DFT results

| Crystal | System | Functional | Remark | (+1/0) charge transition level above the a-InGaZnO4 VBM [eV] |
|---|---|---|---|---|
| near-interfacial V_O in an amorphous HfO2/InGaZnO4 bilayer, both layers amorphous | a-InGaZnO4 side of interface 1, d = 6.3 Å | TASK | one site in one model; a metastable level in HSE06; the glass itself may hold the carrier; includes a wider rearrangement of the stack; the same calculation in HSE06 missed its lab check | 0.93 |